Calculated properties

According to G0W0 with spin-orbit coupling, ZnGa2SiAs4 in P-42m has a calculated band gap Eg of 1.12 eV.
At the r²SCAN level, MnUO4 in Cmmm, #65 shows a bulk modulus K of 139 GPa.
According to DFT-LDA, Zn24S23 in Pm, #6 has a bulk modulus K of 82 GPa.
According to r²SCAN, the (10-11) facet of K7NaSn8O12 in R3, #146 has a surface energy σ of 0.52 J/m².
At the r²SCAN level, Ca4Cd3ZnHf8O24 in Pmc2_1, #26 shows a bulk modulus K of 178 GPa.
According to HSE, AlCrV2O6 in R3 has a calculated minimum direct band gap of 2.85 eV, a density of 4.80 g/cc and an energy relative to competing phases of 29 meV atom⁻¹.
At the r2SCAN+D4 level, the (001) facet of LaSiC6 in P-1, #2 shows a surface energy σ of 0.22 J/m².
At the r²SCAN level, IrCu2Zn in P4/nmm, #129 shows an atomic volume of 12.7 Å³/atom.
At the r²SCAN level, ScNi4Si in Cmmm, #65 shows a modulus of elasticity in shear of 86 GPa and an elastic modulus (E) of 223 GPa.
According to r²SCAN, Sc2Hf7N10 in C2/m, #12 has a modulus of elasticity in shear of 168 GPa and an elastic modulus (E) of 406 GPa.
At the r2SCAN+rVV10 level, Mg12As3N5 in Ia-3d, #230 shows a density of 3.03 g/cc, an energy relative to competing phases of 124 meV atom⁻¹ and an E_coh per atom of 3.55 eV per atom.
At the r²SCAN level, Zn8FeGa3O9N3 in P1, #1 shows an atomic volume of 11.8 Å³/atom.